| Crystal | System | Method | Remark | Result |
|---|---|---|---|---|
| underdense amorphous InGaZnO₄ of density 5.24 g/cm³ | Zn atom (bonded to 3 O; 3.17 Å from the defect) at an O vacancy holding one H (charge +1; as H on metal; the missing O was bonded to 2 Ga and 1 Zn; nearest metals Ga at 1.9 Å, Zn at 2.7 Å, Ga at 3.1 Å, Zn at 3.2 Å and Ga at 3.3 Å) | HSE06 on r²SCAN geometries | such values missed their lab check; a learned potential made the glass | ⁶⁷Zn C_Q 48.7 MHz |
| amorphous mixed oxide of indium, gallium and zinc in the atomic proportions 1:1:4 | Zn atom (bonded to 4 O at 1.88 to 2.01 Å), no defects, quench #2 | HSE06 on r²SCAN geometries | such values missed their lab check; a learned potential made the glass | ⁶⁷Zn C_Q 16.0 MHz |
| amorphous In-Zn oxide (In:Zn = 1:3) | Zn atom (bonded to 4 O at 1.95 to 2.05 Å) (the higher in coupling of 2 such), defect-free, quenched sample 4 | LAK on r²SCAN geometries | such values missed their lab check; a learned potential made the glass | ⁶⁷Zn C_Q 19.1 MHz |
| amorphous Ga-Zn oxide (Ga:Zn = 1:5) | Zn atom (bonded to 4 O; 3.91 Å from the defect) at an O vacancy holding two H (charge +2; as one H on metal and a hydroxyl; the missing O was bonded to 4 Zn; nearest metals Zn at 2.1 Å, Zn at 2.2 Å, Zn at 2.3 Å, Zn at 2.8 Å and Zn at 3.7 Å) | HSE06 on r²SCAN geometries | such values missed their lab check; a learned potential made the glass | ⁶⁷Zn C_Q 20.7 MHz |
| amorphous mixed oxide of indium, gallium and zinc in the atomic proportions 1:3:6 | Zn atom (bonded to 5 O; 3.06 Å from the defect) at an O vacancy holding one H (charge +1; as H on metal; the missing O was bonded to 2 Ga and 2 Zn; nearest metals Ga at 1.8 Å, Ga at 2.3 Å, Zn at 2.3 Å, Zn at 2.5 Å and Zn at 3.2 Å) | HSE06 on r²SCAN geometries | such values missed their lab check; a learned potential made the glass | ⁶⁷Zn C_Q 22.1 MHz |
| amorphous mixed oxide of indium, gallium and zinc in the atomic proportions 5:1:6 | Zn atom (bonded to 4 O; 3.87 Å from the defect) at an O vacancy holding one H (charge +1; as H on metal; the missing O was bonded to 2 In and 2 Zn; nearest metals Zn at 2.2 Å, In at 2.2 Å, Zn at 2.6 Å, Zn at 2.6 Å and In at 2.7 Å) | r²SCAN | such values missed their lab check; a learned potential made the glass | ⁶⁷Zn C_Q -12.3 MHz; EFG asymmetry parameter η 0.84 |
| amorphous In-Ga-Zn oxide (In:Ga:Zn = 1:1:2) | Zn atom (neighbours O at 1.88, 1.88 and 2.01 Å; nearest metal Zn at 2.91 Å; 1.94 Å from the defect) at an O vacancy (charge +2; the missing O was bonded to 1 Ga and 2 Zn; nearest metals Zn at 1.9 Å, Zn at 2.1 Å, Ga at 2.6 Å, Ga at 3.1 Å and Zn at 3.2 Å) | LAK on r²SCAN geometries | such values missed their lab check; a learned potential made the glass | ⁶⁷Zn C_Q 46.1 MHz; EFG asymmetry parameter η 0.68 |